First-principles data

We ran r2SCAN ΔSCF on r2SCAN+rVV10 geometries on a surface Al atom (bonded to 4 O, and to Cl of the adsorbate; 1.0 Å below the adsorbate-free surface's top heavy atom) beside reacted HfCl4 (split into Cl3Hf (on Al and O) and Cl (on Al)) on clean amorphous Al2O3 surface (θ = 0.90 nm⁻²) (remark: its lab check passed, but had no case like this; one small patch, and a learned potential made the glass; its calibration, in a metal, may not carry over; other products may be lower) and found that its core-level Al 2p3/2 binding energy (from the vacuum level of the adsorbate-free surface, calibrated to one measured line) is 80.37 eV.

We ran RPBE ΔSCF on r2SCAN+rVV10 geometries on a surface Al atom (bonded to 8 Al, and to O of the adsorbate; 0.1 Å above the adsorbate-free surface's top heavy atom; one of 2 alike) beside reacted MoO2Cl2 (split into ClMo (on Al), 2 × O (on Al) and Cl (on Al)) on adsorbate-free Al (111) facet (θ = 0.91 nm⁻²) (remark: its lab check passed, but had no case like this; other products may be lower) and found that its core-level Al 2p3/2 binding energy (from the Fermi level, calibrated to one measured line) is 73.20 eV and its core-level Al 2p3/2 binding-energy shift (relative to the substrate's own line) is 0.55 eV.

We ran RPBE ΔSCF on r2SCAN+rVV10 geometries on a surface Al atom (bonded to 6 Ni and 2 Al, and to 2 F and N of the adsorbate; 0.4 Å above the adsorbate-free surface's top heavy atom) beside reacted NF3 (split into N (on Al and Ni) and 3 × F (on Al)) on bare NiAl(110) (coverage 1.08 per nm²) (remark: its lab check passed, but had no case like this; its calibration, in a metal, may not carry over; other products may be lower) and found that its core-level Al 2p3/2 binding energy (from the Fermi level, calibrated to one measured line) is 74.03 eV.

We ran RPBE ΔSCF on r2SCAN+rVV10 geometries on an Al atom (bonded to 4 Ta of the surface) of reacted AlCl3 (split into Al (on Ta) and 3 × Cl (on Ta)) on adsorbate-free Ta (110) facet (θ = 0.81 nm⁻²) (remark: its lab check passed, but had no case like this; its calibration, in a metal, may not carry over; other products may be lower) and found that its core-level Al 2p3/2 binding energy (from the Fermi level, calibrated to one measured line) is 71.79 eV.

We ran PBEsol ΔSCF on r2SCAN+rVV10 geometries on a surface Al atom (bonded to 3 N, and to Cl of the adsorbate; level with the adsorbate-free surface's top heavy atom; Al-N 1.85 to 1.91 Å, Al-adsorbate Cl 2.34 Å; one of 2 alike) beside reacted AlCl3 (split into AlCl2 (on Al and N) and Cl (on Al)) on pristine AlN(10-10) (θ = 1.08 nm⁻²) (remark: its lab check passed, but had no case like this; its calibration, in a metal, may not carry over; other products may be lower) and found that its core-level Al 2p3/2 binding energy (from the vacuum level of the adsorbate-free surface, calibrated to one measured line) is 78.64 eV.

We ran r2SCAN ΔSCF on r2SCAN+rVV10 geometries on an Al atom (in AlCl; bonded to Cl, and to 3 O of the surface) of the adsorbed product of the step O-H* + O-AlMeCl* → (O)2AlCl* + CH4 (earlier: AlMe2Cl monomer binds at O-H and loses Me as CH4) on amorphous SiO2 with 4.1 OH per nm² (coverage 0.69 per nm²) (remark: its lab check passed, but had no case like this; one small patch, and a learned potential made the glass; the surface is metastable, as it has a lower form; its calibration, in a metal, may not carry over; the product may have lower forms) and found that its core-level Al 2p3/2 binding energy (from the vacuum level of the adsorbate-free surface, calibrated to one measured line) is 80.95 eV.

We ran HSE06 ΔSCF on r2SCAN+rVV10 geometries on an Al atom (in CH3AlCl; bonded to C and Cl, and to 2 F of the surface) of reacted AlMe2Cl (split into CH3AlClF (with F from the slab, on F) and CH3 (on Si)) on Si(100)-(2×1), with one F on each dimer atom (coverage 0.85 per nm²) (remark: its lab check passed, but had no case like this; its calibration, in a metal, may not carry over; other products may be lower) and found that its core-level Al 2p3/2 binding energy (from the vacuum level of the adsorbate-free surface, calibrated to one measured line) is 80.86 eV.

We ran r2SCAN ΔSCF on r2SCAN+rVV10 geometries on an Al atom (bonded to 2 C and Cl) of gaseous chlorodiethylaluminium (AlEt2Cl) (isolated gas-phase molecule) (remark: its lab check passed, but lacked some of these elements; its calibration, in a metal, may not carry over) and found that its core-level Al 2p3/2 binding energy (from the vacuum level, calibrated to one measured line) is 80.10 eV.

We ran PBEsol ΔSCF on r2SCAN+rVV10 geometries on a surface Al atom (bonded to 6 Ru and 3 Al, and to C of the adsorbate; level with the adsorbate-free surface's top heavy atom) beside reacted CF (split into C (on Al and Ru) and F (on Al and Ru)) on pristine RuAl(110) (θ = 1.00 nm⁻²) (remark: its lab check passed, but had no case like this; its calibration, in a metal, may not carry over; other products may be lower) and found that its core-level Al 2p3/2 binding energy (from the Fermi level, calibrated to one measured line) is 72.21 eV.

We ran r2SCAN ΔSCF on r2SCAN+rVV10 geometries on an Al atom (bonded to 3 Cl, and to N of the surface) of intact adsorbed AlCl3 on pristine TiN(100) (θ = 0.86 nm⁻²) (remark: its lab check passed, but had no case like this; its calibration, in a metal, may not carry over) and found that its core-level Al 2p3/2 binding energy (from the Fermi level, calibrated to one measured line) is 75.47 eV.

We ran PBEsol ΔSCF on r2SCAN+rVV10 geometries on an Al atom (bonded to 3 Cl, and to N of the surface) of intact adsorbed AlCl3 on amorphous Si3N4 slab terminated by NH2 (4.3 nm⁻²) and NH (4.3 nm⁻²) (θ = 0.86 nm⁻²) (remark: its lab check passed, but had no case like this; one small patch, and a learned potential made the glass; the surface is metastable, as it has a lower form; its calibration, in a metal, may not carry over) and found that its core-level Al 2p3/2 binding energy (from the vacuum level of the adsorbate-free surface, calibrated to one measured line) is 78.56 eV.

We ran RPBE ΔSCF on r2SCAN+rVV10 geometries on an Al atom (in C3H10AlN; bonded to H and N, and to Ni and Si of the surface) of reacted AlH3(NMe3) (split into C3H11AlN (on Ni and Si) and H (on Si)) on clean NiSi(010) surface (indexed in Pnma with b as the shortest axis) (θ = 0.89 nm⁻²) (remark: its lab check passed, but had no case like this; the thin slab distorts; the surface is metastable, as it has a lower form; its calibration, in a metal, may not carry over; other products may be lower) and found that its core-level Al 2p3/2 binding energy (from the Fermi level, calibrated to one measured line) is 73.58 eV.

We ran PBEsol ΔSCF on r2SCAN+rVV10 geometries on an Al atom (in CH3Al; bonded to C, and to 3 Si and 3 Co of the surface) of reacted AlHMe2 (split into CH3Al (on Co and Si), H (on Co and Si) and CH3 (on Si)) on bare CoSi2(111), ending in a Si-Co-Si trilayer (coverage 0.91 per nm²) (remark: its lab check passed, but had no case like this; its calibration, in a metal, may not carry over; other products may be lower) and found that its core-level Al 2p3/2 binding energy (from the Fermi level, calibrated to one measured line) is 72.71 eV.

When an Al atom (in CH3Al; bonded to C, and to 3 Ir of the surface) of reacted AlHMe2 (split into CH3Al (on Ir), H (on Ir) and CH3 (on Ir)) on adsorbate-free Ir (111) facet (θ = 0.98 nm⁻²) is calculated with PBEsol ΔSCF on r2SCAN+rVV10 geometries (remark: its lab check passed, but had no case like this; its calibration, in a metal, may not carry over; other products may be lower), the core-level Al 2p3/2 binding energy (from the Fermi level, calibrated to one measured line) is 72.40 eV.

We ran HSE06 ΔSCF on r2SCAN+rVV10 geometries on an Al atom (bonded to 3 C, and to O of the surface) of intact adsorbed AlMe3 on bare amorphous InGaZnO4 (coverage 0.86 per nm²) (remark: its lab check passed, but had no case like this; one small patch, and a learned potential made the glass; its calibration, in a metal, may not carry over; at best metastable, as a reacted form is lower) and found that its core-level Al 2p3/2 binding energy (from the vacuum level of the adsorbate-free surface, calibrated to one measured line) is 78.75 eV.

When an Al atom (in CH3Al; bonded to C, and to 3 F of the surface) of reacted AlMe3 (split into CH3Al (on F) and C2H6 (with no bond to the surface)) on fluorinated monoclinic HfO2(-111), with 18.3 F per nm² (coverage 0.76 per nm²) is calculated with PBEsol ΔSCF on r2SCAN+rVV10 geometries (remark: its lab check passed, but had no case like this; the surface is metastable, as it has a lower form; its calibration, in a metal, may not carry over; other products may be lower), the core-level Al 2p3/2 binding energy (from the vacuum level of the adsorbate-free surface, calibrated to one measured line) is 82.22 eV.